Computed values

According to DFT (r2SCAN), Zr on Si's site at the 90° Shockley partial in Si in Fd-3m (Burgers vector 1/6⟨112⟩, line along ⟨110⟩, glide plane (111), core structure: glide set, with the double-period reconstruction, one defect per 15.4 Å of line) (remark: this method missed its lab check) has a defect–dislocation interaction energy, attraction counted as positive, Fermi energy 0.07 eV above the valence band edge of 1.49 eV and a defect–dislocation interaction energy, attraction counted as positive, Fermi energy 0.59 eV above the valence band edge of 1.49 eV.
At the DFT (r2SCAN) level, zinc on the gallium sublattice at the Ga-core Lomer dislocation in GaAs (gallium monoarsenide) in F-43m, cubic (Burgers vector 1/2⟨110⟩, line along ⟨110⟩, glide plane (001), core structure: 5/7 ring, one defect per 16.0 Å of line) (remark: this method missed its lab check in Si; may be much too strong, as the cell's other dislocations add to the shear; the clean dislocation would itself be charged; includes the potential of a charged line, which depends on the cell; the crystal between the cell's cores is strongly sheared) shows a segregation energy to the dislocation for charge state -1, sign chosen so that positive means attraction of 0.07 eV.